With r2SCAN, we obtain for TaNb6Zn (space group Pm-3, cubic) a bulk modulus of 174 GPa.